## amorphous In2O3, O atom (bonded to 4 In; to 3 In without the defect; 2.19 Å from the defect) at interstitial H (charge -1; as a hydroxyl; nearest metals In at 2.4 Å, In at 2.6 Å, In at 2.6 Å, In at 2.9 Å and In at 2.9 Å)
HSE06 on r2SCAN geometries results
remark: such values missed their lab check; a learned potential made the glass; it may ionize in a larger cell; metals trap two of the electrons, and in HSE06 such forms are almost never as stable as charge +1; includes a lasting rearrangement of the glass
quadrupole coupling C_Q of ¹⁷O: -3.33 MHz

## amorphous In-Ga-Zn oxide (In:Ga:Zn = 1:4:1), O atom (bonded to 2 Ga and 1 Zn at 1.83 to 1.97 Å), defect-free, quenched sample 5
r²SCAN results
remark: such values missed their lab check; a learned potential made the glass
quadrupole coupling C_Q of ¹⁷O: 4.80 MHz
field-gradient asymmetry η: 0.70

## amorphous Ga-Zn oxide (Ga:Zn = 2:1), O atom (bonded to 2 Ga and 1 Zn at 1.84 to 2.01 Å), defect-free, quenched sample 7
HSE06 on r2SCAN geometries results
remark: such values missed their lab check; a learned potential made the glass
quadrupole coupling C_Q of ¹⁷O: 5.73 MHz

## amorphous In-Ga-Zn-O (In:Ga:Zn = 5:1:3), O atom (bonded to 1 Ga and 3 Zn; 2.88 Å from the defect) at an O vacancy holding one H (charge +1; as H on metal; the missing O was bonded to 1 In, 1 Ga and 1 Zn; nearest metals Ga at 1.7 Å, Zn at 1.8 Å, In at 2.3 Å, Zn at 3.4 Å and In at 3.5 Å)
LAK on r2SCAN geometries results
remark: such values missed their lab check; a learned potential made the glass
quadrupole coupling C_Q of ¹⁷O: -3.32 MHz